Li2Fe3F8 (P4_332, No. 212), temperature: 300, grain: 20; Boltzmann equation in r²SCAN+U; mean fractional linewidth ⟨Γ/ω⟩ at T = 300 K from the r2SCAN+U phonon Boltzmann equation 2.78 %; coherence fraction κC/κL at 300 K (r2SCAN+U, BTE) 22.73 %
LaMoO3 (Pnma, No. 62), temperature: 300, grain: 50; Boltzmann equation in r²SCAN+U; mean fractional linewidth ⟨Γ/ω⟩ at T = 300 K from the r2SCAN+U phonon Boltzmann equation 2.19 %; coherence fraction κC/κL at 300 K (r2SCAN+U, BTE) 7.13 %
Ni15Ti4O24 (P-3m1, No. 164), temperature: 300, grain: 1; Boltzmann equation in r²SCAN+U; mean fractional linewidth ⟨Γ/ω⟩ at T = 300 K from the r2SCAN+U phonon Boltzmann equation 1.37 %; coherence fraction κC/κL at 300 K (r2SCAN+U, BTE) 4.92 %
NaMn3(CO3)4 (C2), temperature: 300; Boltzmann equation in r²SCAN+U; mean fractional linewidth ⟨Γ/ω⟩ at T = 300 K from the r2SCAN+U phonon Boltzmann equation 8.03 %
ZnNi9O10 (P-1); Boltzmann equation in r²SCAN+U; mean fractional linewidth ⟨Γ/ω⟩ at T = 300 K from the r2SCAN+U phonon Boltzmann equation 1.70 %
NiAsO3 (P-31m, No. 162), temperature: 300; Boltzmann equation in r²SCAN+U; mean fractional linewidth ⟨Γ/ω⟩ at T = 300 K from the r2SCAN+U phonon Boltzmann equation 1.36 %; coherence fraction κC/κL at 300 K (r2SCAN+U, BTE) 1.25 %
Mg14ZnVO16 (P4/mmm, No. 123); Boltzmann equation in r²SCAN+U; mean fractional linewidth ⟨Γ/ω⟩ at T = 300 K from the r2SCAN+U phonon Boltzmann equation 0.87 %
Ba3V4O13 (C2/c); Boltzmann equation in r²SCAN+U; mean fractional linewidth ⟨Γ/ω⟩ at T = 300 K from the r2SCAN+U phonon Boltzmann equation 11.73 %
olivine-type lithium manganese arsenate; Boltzmann equation in r²SCAN+U; mean fractional linewidth ⟨Γ/ω⟩ at T = 300 K from the r2SCAN+U phonon Boltzmann equation 9.16 %
Pb2Cu(PO4)2 (P-1), temperature: 300; Boltzmann equation in r²SCAN+U; mean fractional linewidth ⟨Γ/ω⟩ at T = 300 K from the r2SCAN+U phonon Boltzmann equation 5.32 %; coherence fraction κC/κL at 300 K (r2SCAN+U, BTE) 23.29 %
TiVO3 (R-3, No. 148), temperature: 300; Boltzmann equation in r²SCAN+U; mean fractional linewidth ⟨Γ/ω⟩ at T = 300 K from the r2SCAN+U phonon Boltzmann equation 1.33 %; coherence fraction κC/κL at 300 K (r2SCAN+U, BTE) 2.20 %
FeIrO4 (P2/c, No. 13), temperature: 300; Boltzmann equation in r²SCAN+U; mean fractional linewidth ⟨Γ/ω⟩ at T = 300 K from the r2SCAN+U phonon Boltzmann equation 1.35 %; coherence fraction κC/κL at 300 K (r2SCAN+U, BTE) 1.89 %
MgMo2O4 (Fd-3m, No. 227), temperature: 300; Boltzmann equation in r²SCAN+U; mean fractional linewidth ⟨Γ/ω⟩ at T = 300 K from the r2SCAN+U phonon Boltzmann equation 0.63 %; coherence fraction κC/κL at 300 K (r2SCAN+U, BTE) 1.45 %
pyrochlore Lu2V2O7; Boltzmann equation in r²SCAN+U; mean fractional linewidth ⟨Γ/ω⟩ at T = 300 K from the r2SCAN+U phonon Boltzmann equation 12.9 %
Au2V2O7 (P-1); Boltzmann equation in r²SCAN+U; mean fractional linewidth ⟨Γ/ω⟩ at T = 300 K from the r2SCAN+U phonon Boltzmann equation 13.32 %